{"compound": "B4Sb3As", "space_group": "P-43m", "method": "HSE06", "remark": "doubtful: it includes the strain energy of another functional's geometry", "alloy formation enthalpy from the F-43m parent compounds BSb and BAs [meV per atom]": 50.15}